Calculated properties

Sn₂Dy₂O₇ [Fd-3m, cubic] was studied in r2SCAN0, where its static dielectric constant equals 17.